Computed values

Mo5RuAl2 (P-4m2), neutral Al-on-Mo antisite (site 1 of 2), 32-atom cell
functional: DFT (PBEsol)
electronic DOS in a window of about ±0.4 eV centered on the Fermi energy: 0.536 states/eV per atom

Cu6ZnCdSn4O12 (No. 107)
functional: SevenNet-l3i5 (machine-learned potential)
remark: doubtful: it includes the strain energy of another functional's geometry
formation enthalpy: -0.78 eV per atom

rutile IrO2, substitutional P impurity at the Ir site, substituted fraction x = 1/8
functional: r2SCAN meta-GGA
remark: doubtful
substitutional energy: -1.79 eV

Ba4SiGe (R-3m), neutral Ba vacancy (next to 3 Ge and 1 Si), 24-atom cell
functional: r²SCAN+D3(BJ)-ATM
remark: doubtful: the moment doesn't fit the electron count, so bands are partly filled on this k-mesh
calculated largest spacing between adjacent energy levels near the Fermi level: 0.312 eV
calculated gap between the highest occupied and lowest unoccupied levels: 0.000 eV

La5Ag4 (C2/m), (010) surface, 6.0 Å film
functional: r2SCAN meta-GGA
WF: 3.02 eV

In2Sn5 (Immm), (100) surface, 8.5 Å film
functional: DFT (PBEsol)
WF: 4.06 eV

Mg2MnCdS2Te2 (No. 8)
functional: HSE06 hybrid DFT
calculated band-gap energy: 2.29 eV

RhPt3In, film with its surfaces parallel to the (001) planes, ~8 Å slab cut parallel to the {110} planes of the tetragonal parent structure
functional: rev-vdW-DF2
WF: 5.31 eV

CsMgTlCl6 (No. 149), substitutional S impurity at the Cl site, substituted fraction x = 1/18
functional: HSE06 hybrid DFT
substitutional energy: 2.52 eV

ThZn4 (I4/mmm)
functional: HSE06 hybrid DFT
electronic DOS in a window of about ±0.4 eV centered on the Fermi energy: 0.425 states/eV per atom

Cs2BaThS4 (P2/m), neutral Cs vacancy (site 1 of 2), 32-atom cell
functional: DSH
calculated gap between the highest occupied and lowest unoccupied levels: 0.000 eV
highest spin magnetic moment among all atomic sites: 0.158 μB

La2Ni2Ga (No. 15), (100) surface plane, d_slab = 13.6 Å
functional: r2SCAN meta-GGA
E_surf: 0.87 J/m²